{"compound": "cobalt monosilicide", "space_group": "P2_13", "system": "F at a vacancy trap on the Co sublattice, Co vacancy creation plus F insertion beside 1 Si, chemical potentials set by F2 gas and pure cobalt", "method": "PBEsol on rescaled r2SCAN geometries", "remark": "not checked against measurements", "E_sol (no ZPE) [eV]": 1.51, "solution energy with zero-point vibrational energy (ZPVE) evaluated at the r2SCAN level [eV]": 1.53}
{"compound": "an extra Ag atom in amorphous Ta4N", "system": "relaxed from the largest voids, mean over sites", "method": "DFT (r2SCAN)", "remark": "not checked against measurements; a learned potential made the glass", "solution energy with respect to elemental bulk Ag [eV]": 1.05}
{"compound": "divanadium nitride", "space_group": "P-31m", "system": "Cu(V) defect, chemical-potential range limited by precipitation of the pure elements or by vacancies forming spontaneously, without other compounds as competing phases", "method": "DFT (r2SCAN)", "remark": "not checked against measurements", "Cu impurity formation energy in the V-rich limit, referenced to bulk Cu [eV]": 2.76, "Cu impurity formation energy in the N-rich limit, referenced to bulk Cu [eV]": 1.12}
{"compound": "an extra Zn atom in amorphous In2O3", "system": "charge +2, Fermi level at mid-gap, mean over cells' lowest sites", "method": "DFT (r2SCAN)", "remark": "not checked against measurements; a learned potential made the glass", "solution energy with respect to elemental bulk Zn [eV]": -2.86, "dissolution energy with respect to a free Zn atom [eV]": -4.33}
{"compound": "an extra Li atom in silicon-rich hydrogenated amorphous silicon nitride (SiN:H) with 13% H", "system": "charge +1, Fermi level at mid-gap, mean over cells' lowest sites", "method": "HSE06 on r2SCAN geometries", "remark": "not checked against measurements; the glass is a bond-switching model", "dissolution energy with respect to a free Li atom [eV]": -2.59}
{"compound": "single interstitial Ba atom in a-Si3N4", "system": "charge state 0, averaged over the lowest-energy site in each cell", "method": "PBEsol on r2SCAN geometries", "remark": "not checked against measurements; a learned potential made the glass; the guest binds to a flaw of the glass in some cells; this method may prefer other sites", "solution energy with respect to elemental bulk Ba [eV]": -1.97, "dissolution energy with respect to a free Ba atom [eV]": -4.09}
{"compound": "titanium trialuminide", "space_group": "I4/mmm", "system": "F at a vacancy trap on the Ti sublattice, Ti vacancy creation plus F insertion beside 3 Al, chemical potentials set by F2 gas and pure titanium", "method": "RPBE on rescaled r2SCAN geometries", "remark": "not checked against measurements", "E_sol (no ZPE) [eV]": -0.18, "solution energy with zero-point vibrational energy (ZPVE) evaluated at the r2SCAN level [eV]": -0.17}
{"compound": "BPSG with an atomic ratio B:P:Si = 3:2:14 (modeled as Si28B6P4O75)", "system": "one H2 molecule, lowest-energy interstitial site of one cell, centre 2.75 Å from the nearest pristine host atom, shortest contact with the host H···O 2.51 Å", "method": "PBE0-D3(BJ) on r2SCAN+rVV10 geometries", "remark": "not checked against measurements; the glass is a bond-switching model", "energy of solution from the gas phase (negative if energetically favourable) [eV]": -0.16}
{"compound": "non-crystalline SiCN hydrogenated to 39 at.% H (cell formula Si36N22C28H54)", "system": "one H2 molecule, at the minimum-energy site of one simulation cell, centre 2.2 Å from the closest atom of the guest-free glass, closest contact H···H = 2.17 Å", "method": "PBE0-D3(BJ) on r2SCAN+rVV10 geometries", "remark": "not checked against measurements; the glass is a bond-switching model", "energy of solution from the gas phase (negative if energetically favourable) [eV]": -0.16}
{"compound": "single interstitial Cu atom in a-ZnSnO3", "system": "charge state +2, EF at midgap, averaged over the lowest-energy site of each cell", "method": "DFT (r2SCAN)", "remark": "not checked against measurements; a learned potential made the glass", "solution energy with respect to elemental bulk Cu [eV]": -0.54, "dissolution energy with respect to a free Cu atom [eV]": -4.44}
{"compound": "compacted amorphous SiO2", "system": "one H2 molecule, lowest-energy interstitial site of one cell, centre 2.76 Å from the nearest pristine host atom, shortest contact with the host H···O 2.47 Å", "method": "PBE0-D3(BJ) on r2SCAN+rVV10 geometries", "remark": "not checked against measurements; the glass is a bond-switching model", "energy of solution from the gas phase (negative if energetically favourable) [eV]": -0.11}
{"compound": "hafnium(III) nitride", "space_group": "Fm-3m", "system": "Ta(Hf) defect, chemical-potential range limited by precipitation of the pure elements or by vacancies forming spontaneously, without other compounds as competing phases", "method": "RPBE on r2SCAN geometries", "remark": "not checked against measurements", "Ta impurity formation energy in the Hf-rich limit, referenced to bulk Ta [eV]": 1.20, "Ta impurity formation energy in the N-rich limit, referenced to bulk Ta [eV]": 0.43}
{"compound": "nickel monoaluminide", "space_group": "Pm-3m", "system": "B at a vacancy trap on the Al sublattice, B coordinated by 8 Ni and 6 Al, vacancy formation energy included, B referenced to α-rhombohedral boron and removed Al to elemental Al", "method": "RPBE on rescaled r2SCAN geometries", "remark": "not checked against measurements", "E_sol (no ZPE) [eV]": 2.21}
{"compound": "CoAl", "space_group": "Pm-3m", "system": "interstitial C, most stable site, C next to 2 Co and 4 Al, C taken from CH4 with release of H2", "method": "r2SCAN+rVV10 on rescaled r2SCAN geometries", "remark": "not checked against measurements; run without spin, though r2SCAN would give the crystal moments", "E_sol (no ZPE) [eV]": 5.03, "solution energy with zero-point vibrational energy (ZPVE) evaluated at the r2SCAN level [eV]": 4.49}
{"compound": "single interstitial Cd atom in a-Al2O3", "system": "charge state +1, EF at midgap, averaged over the lowest-energy site of each cell", "method": "DD-PBE0 on r2SCAN geometries", "remark": "not checked against measurements; a learned potential made the glass", "dissolution energy with respect to a free Cd atom [eV]": 0.74}
{"compound": "interstitial Cu in borosilicate glass at 4 B : 15 Si", "system": "charge state -1, EF at midgap, averaged over the lowest-energy site of each cell", "method": "r2SCAN+rVV10 on r2SCAN geometries", "remark": "not checked against measurements; the glass is a bond-switching model", "solution energy with respect to elemental bulk Cu [eV]": 4.89, "dissolution energy with respect to a free Cu atom [eV]": 0.75}